PBEsol run on BeCdSn₂SbAs₃ (Cm, No. 8) finished: polycrystalline shear modulus in the Voigt-Reuss-Hill approximation = 29.21 GPa, aggregate Young's modulus Y (VRH) = 74.87 GPa, highest Γ-point phonon frequency of the simulation cell = 491.6 1/cm, ΔE_mix vs. I-42m BeCdSn₂As₄ and I-42m BeCdSn₂Sb₄ = 11.13 meV atom⁻¹, Voigt-Reuss-Hill Poisson ratio ν_VRH = 0.281, isotropic aggregate V_P = 4.135 km s⁻¹